Simulation summary

cubic AlMo₂Ti in F4̄3m was studied in r²SCAN, where its ΔE_f equals -0.2 eV/atom. CuZn2Al in I-4m2 was studied in HSE, where its ΔE_f equals 0.0 eV/atom. trigonal Co₂ZrLaGe₂ in P3̄m1 was studied in SevenNet-0 (machine-learned potential), where its ΔE_f equals -0.7 eV/atom. rhombohedral Zn₃Mg₂S₄Te in R3m was studied in BLYP+D3, where its ΔE_f equals -1.1 eV/atom. Within GGA-PBEsol, rhombohedral Ag₃Li₂NaC₆ in R32 is found to have a ΔE_f of 0.5 eV/atom. tetragonal ScLuAs₂O₈ in I4̄ was studied in MS2 (remark: doubtful: it includes the strain energy of another functional's geometry), where its ΔE_f equals -2.3 eV/atom. Experiment gives MgSe (Fm-3m) a formation enthalpy of -272 kJ/mol, or -1.41 eV/atom (NaCl type (B1), 298 K). rock salt MgSe in Fm3̄m was studied in GGA-PBEsol, where its ΔE_f equals -1.3 eV/atom. monoclinic CdMgS₂ in Pm was studied in PET-MAD-S 1.6 (machine-learned potential), where its ΔE_f equals -1.1 eV/atom. Within DFT-LDA, monoclinic Cu₂BaSiTe₃Se in Cm (remark: doubtful: it includes the strain energy of another functional's geometry) is found to have a ΔE_f of -0.5 eV/atom. monoclinic ZrHfS₃Se in Cm was studied in r2SCAN+D3(BJ), where its ΔE_f equals -1.8 eV/atom. tetragonal CuAg₂ in P4/mmm was studied in r²SCAN, where its ΔE_f equals 0.1 eV/atom. monoclinic Al₃InN₃P in Pm was studied in GGA-PBEsol, where its ΔE_f equals -0.8 eV/atom.